Calculated properties

r2SCAN predicts that Ca3Mn2Cu2Sb4 [P-3m1] has a log moment slope with log volume of 0.19 and a hydrostatic bulk modulus of 51.4 GPa. r2SCAN predicts that Sc2Ni3IrSn4 [P-4m2] has a log moment slope with log volume of 8.69 and a hydrostatic bulk modulus of 98.2 GPa. r2SCAN predicts that YNi3Si2 [P6/mmm] has a log moment slope with log volume of 1.44 and a hydrostatic bulk modulus of 162 GPa. r2SCAN gives Sc2Co4GaGe3 [P-4m2] a log moment slope with log volume of 9.11 and a hydrostatic bulk modulus of 138 GPa.